First-principles data

Within DFT-PBE, a neutral Hf vacancy (next to 2 Hf, 10 Si and 2 Ta) in Hf3TaSi8 (C222) (24-atom cell, from the pure elements) is found to have an energy of formation of 3.95 eV.
The (100) surface plane of orthorhombic Al2 As5 Ga3 (#44) (6.1 Å thick film) was studied in DFT (LDA) (remark: doubtful: it includes the strain energy of another functional's geometry), where its surface formation energy equals 0.89 J/m².
Within DFT-PBE, a neutral Ga monovacancy in CuAu-ordered GaAlAs$_2$ (32-atom supercell) (remark: doubtful: the moment doesn't fit the electron count, so bands are partly filled on this k-mesh) is found to have a total spin magnetic moment of the cell of 1.884 μB and a maximum local spin moment of 0.125 μB.
Within AM05, the (10-10) surface of wurtzite SiGe (P63mc) (13.5 Å film, hydrogen-capped) is found to have an E$_{vac}$ − E$_{CBM}$ of 3.42 eV.
The (10$\bar{1}$0) surface plane of rhombohedral Bi1 Li5 (#155) (6.1 Å thick film) was studied in DFT-PBE, where its density of states within about 0.2 eV of the Fermi energy equals 0.411 states/eV per atom.
Within DFT-PBE, a (100) film of TiAl3 (about 10 Å thick, with Co for the outermost Al) is found to have a density of states within about 0.2 eV of the Fermi energy of 0.952 states/eV per atom, a spin polarization around the Fermi energy of -3.83 % and a maximum local spin moment of 0.352 μB.
Within DFT-r2SCAN, Al5PAs3Sb (R3m) is found to have a calculated minimum vertical band gap of 1.199 eV.
A freestanding sheet of trigonal Ga2 S1 Se1 (#156) (3L) was studied in DFT (LDA) (remark: doubtful), where its ionization potential (IP) equals 5.80 eV.